Calculated properties

Formula	Symmetry	Functional	Result
Ca2PdPt4Ge3	P-4m2	r²SCAN	worst-axis resistivity scaling figure of merit ρ_0 × λ 31.3 ×10⁻¹⁶ Ω m²
tetragonal Ru4CoHf5	P4/mmm	r²SCAN	d ln μ/d ln V of the magnetic moment μ 1.87; K 195 GPa
trigonal SnCoTeO6	P-31c	r2SCAN+U	shear modulus G 63.1 GPa; E-modulus 165 GPa; ν 0.30; mass density 6.35 g/cm³; K 130 GPa; universal anisotropic index 0.63
tetragonal AuRu2Ti3	P4/mmm	r²SCAN	bulk elastic modulus 195 GPa